Calculated properties

- Si2N2O with an amorphous structure, one He atom, guest in the most stable position of one cell, its centre 2.58 Å from the nearest atom of the empty glass, nearest guest–host pair He–O at 2.60 Å: r2SCAN on r2SCAN+rVV10 geometries (remark: not checked against measurements; a learned potential made the glass) solution energy (relative to the free gas, negative if bound) 0.08 eV
- Cu(110) + 22.3 H/nm² (adsorbed on the bare surface), removal of one surface atom as CuH(g), surface unit cell of 0.72 nm²: r2SCAN+rVV10 (remark: not checked against measurements; an upper bound) energy of removal at the most favourable site found, using surface ligands where any are needed 3.67 eV
- one Y atom on a perfect, vacancy-free 1T-SnS2 ML sheet (freestanding), as-landed position, N_sheet = 48 with PBC: HSE06+rVV10 on r2SCAN+rVV10 geometries (remark: the spin state depends on the k-mesh) HOMO energy relative to the vacuum level on the atom's side -4.58 eV, energy of the lowest unoccupied state referenced to the atom-side vacuum level -4.31 eV
- CoAl (cobalt monoaluminide) (No. 221), substrate-free layer, 3.02 nm thick, parallel to the (111) plane, 37-atomic-layer slab, Al termination on both surfaces, 300 K, current ∥ [10-1], atomic-sphere projection: PBEsol layer-resolved ballistic conductance fraction (layer 1 from the top, Al plane) 1.0 %, layer-resolved ballistic conductance fraction (layer 2 from the top, Co plane) 10.3 %, layer-resolved ballistic conductance fraction (layer 3 from the top, Al plane) 0.4 %, layer-resolved ballistic conductance fraction (layer 4 from the top, Co plane) 4.9 %, layer-resolved ballistic conductance fraction (layer 5 from the top, Al plane) 0.2 %, layer-resolved ballistic conductance fraction (layer 6 from the top, Co plane) 4.4 %